Simulation summary

When the initial uptake of HfCl4 after the inhibitor hexafluoroacetylacetone (enol) (100 Pa; a layer with a one-molecule gap in each cell wherever it stays) on uncovered W(110) vs. NH2/NH-terminated amorphous Si3N4 (4.3 and 4.3 per nm² respectively) (partial pressure of the precursor: 10 Pa) is calculated with transition-state theory on optB88-vdW//r2SCAN+rVV10 (no better than guessing on published processes) (remark: r2SCAN+rVV10 missed its lab check on sticking probabilities; first steps on ideal surfaces, not a film's selectivity; one patch of a glass that a learned potential made; the slab has a lower form; this approach missed its lab check on selectivity; uptake on Si3N4 may be too high; uptake on W(110) may be too high), the log10 of the uptake rate ratio of W(110) to Si3N4 at 150 °C is 0.0, the log10 of the uptake rate ratio of W(110) to Si3N4 at 250 °C is 0.4 and the log10 of the uptake rate ratio of W(110) to Si3N4 at 350 °C is 0.4.